formula	symmetry	system	functional	remark	result
Sr<sub>2</sub>ZnO<sub>3</sub>	Imm2	-	DFT (r2SCAN)	-	formation energy -2.48 eV/atom
calcium metatantalate (CaTa<sub>2</sub>O<sub>6</sub>)	P4/mmm	-	DD-RSH-CAM	-	theoretical smallest direct gap 5.115 eV
CrSn<sub>2</sub>	I4/mmm	-	vdW-DF3-opt1	-	density of states within about 0.4 eV of the Fermi level 0.618 states/eV per atom
Z-phase TaCrN	P4/nmm	-1.5% (001) biaxial strain	hybrid DFT (HSE06)	-	density of states within about 0.2 eV of the Fermi level 0.258 states/eV per atom; energy relative to the unstrained cell 13.89 meV/atom; mean in-plane stress, positive in tension -14.01 GPa
BaMgAu<sub>2</sub>V<sub>2</sub>O<sub>8</sub>	P-3	in the BaMgAg<sub>2</sub>V<sub>2</sub>O<sub>8</sub> lattice	hybrid DFT (HSE06)	-	theoretical smallest direct gap 3.697 eV
WPt<sub>2</sub>SSe<sub>5</sub>	P3m1	-	DFT (r2SCAN)	doubtful: it includes the strain energy of another functional's geometry	formation energy -0.37 eV/atom
Ti<sub>6</sub>AgSb<sub>2</sub>	P-62m	-	DFT (r2SCAN)	-	resistivity at 300 K 78.9 μΩ cm
Ga<sub>3</sub>AlAs<sub>2</sub>Sb<sub>2</sub>	P3m1	-	DFT-PBEsol	-	formation energy -0.21 eV/atom